DFT results

- Sc6CoAg2 (Amm2), neutral Sc vacancy (site 4 of 4), 27-atom cell, from the pure elements: r²SCAN defect formation energy 1.75 eV
- Zr6CoCl15 (zirconium cobalt chloride) (Im-3m), neutral V_Cl center (site 1 of 2), 44-atom cell, μ_i = μ_i(pure element): optB88-vdW (remark: doubtful: it includes the strain energy of another functional's geometry) defect formation energy 4.09 eV
- Cd5ZnS6 (cadmium zinc sulfide) (Pm), neutral V_S center (site 4 of 6), 24-atom cell, μ_i = μ_i(pure element): BEEF-vdW (remark: doubtful: it includes the strain energy of another functional's geometry) defect formation energy 2.50 eV
- Zr3NbGa2C2 (zirconium niobium gallium carbide) (P3m1), neutral V_C center (next to 6 Zr), 32-atom cell, μ_i = μ_i(pure element): OFR2 (remark: doubtful: it includes the strain energy of another functional's geometry) defect formation energy 3.24 eV
- Ta3NbCo8 (P-4m2), neutral Ta vacancy (next to 12 Co and 4 Ta), 24-atom cell, from the pure elements: r2SCAN+rVV10 (remark: doubtful: it includes the strain energy of another functional's geometry) defect formation energy 2.82 eV
- ordered HfS1.75Se0.25, neutral V_S center (site 4 of 7) in a sheet, 36-atom cell, μ_i = μ_i(pure element): PBEsol (remark: doubtful) defect formation energy 3.32 eV
- BaCuSi (barium copper silicide) (P2_13), neutral Cu_Si center, 24-atom cell, μ_i = μ_i(pure element): r²SCAN defect formation energy 0.87 eV
- TaMoCo4Pt2 intermetallic (Amm2), neutral Ta_Pt center (site 1 of 2), 32-atom cell, μ_i = μ_i(pure element): PET-OMat-S (machine-learned potential) defect formation energy 1.51 eV
- MgZr2N (R3m), neutral O interstitial, 28-atom cell, from the pure elements: HSE06 (remark: doubtful: it includes the strain energy of another functional's geometry) defect formation energy -4.45 eV
- W3TaS3Se5 (P3m1), neutral H_i center, 36-atom cell, μ_i = μ_i(pure element): HSE06+D3(BJ) (remark: doubtful: it includes the strain energy of another functional's geometry) defect formation energy -0.90 eV
- Mo12PtGe3 (molybdenum platinum germanide) (Pmmm), neutral V_Mo center (site 3 of 5), 32-atom cell, μ_i = μ_i(pure element): r²SCAN defect formation energy 2.62 eV
- Nb3V4Sn2 intermetallic (P-3m1), neutral Vac_V center (next to 1 V), 36-atom cell, μ_i = μ_i(pure element): SevenNet-0 (machine-learned potential) defect formation energy 1.08 eV
- ZrPd9Sb2 (P4/mmm), neutral Pd vacancy (site 4 of 4), 24-atom cell, from the pure elements: LAK (remark: doubtful: it includes the strain energy of another functional's geometry) defect formation energy 0.97 eV
- NaAg2SbBr6 (R3), neutral Na-on-Ag antisite (site 2 of 2), 30-atom cell, from the pure elements: PBEsol+D3(BJ) (remark: doubtful: it includes the strain energy of another functional's geometry) defect formation energy -2.94 eV
- Ti2NbZn intermetallic (P4/mmm), neutral Zn_Ti center, 32-atom cell, μ_i = μ_i(pure element): r2SCAN+D3(BJ) defect formation energy 0.20 eV
- Y4CNS2 (P-3m1), neutral S_C center, 32-atom cell, μ_i = μ_i(pure element): PET-OMat-S (machine-learned potential) defect formation energy -2.73 eV
- InGa6P7 (indium gallium phosphide) (R3m), neutral In_P center (site 4 of 7), 42-atom cell, μ_i = μ_i(pure element): r2SCAN+D4 (remark: doubtful: it includes the strain energy of another functional's geometry) defect formation energy 3.27 eV
- ullmannite-type PdSbSe, neutral V_Sb center, 24-atom cell, μ_i = μ_i(pure element): PET-OMat-S (machine-learned potential) defect formation energy 1.52 eV
- TaPtS2Se2 (P3m1), neutral Pt-on-Ta antisite, 24-atom cell, from the pure elements: r2SCAN+rVV10 defect formation energy 2.42 eV
- Al4In4As3Sb5 (Cm), neutral As_Al center (next to 1 As and 3 Sb), 32-atom cell, μ_i = μ_i(pure element): r²SCAN defect formation energy 1.89 eV
- Ba3Sr3Ca8 intermetallic (P-1), neutral Sr_Ca center (next to 4 Ba, 6 Ca and 2 Sr), 28-atom cell, μ_i = μ_i(pure element): PET-OMAD-S (machine-learned potential) defect formation energy 0.01 eV
- CaNiGa6 (P4/mmm), neutral Ga vacancy (9-fold site), 32-atom cell, from the pure elements: SG4 (remark: doubtful: it includes the strain energy of another functional's geometry) defect formation energy 1.41 eV
- Ni4AlGe (nickel aluminum germanide) (Pmc2_1), neutral Al_Ge center, 24-atom cell, μ_i = μ_i(pure element): SevenNet-0 (machine-learned potential) defect formation energy -0.63 eV
- Ti3N (titanium nitride) (P6_322), neutral V_Ti center, 24-atom supercell, N-rich conditions: r²SCAN defect formation energy 2.40 eV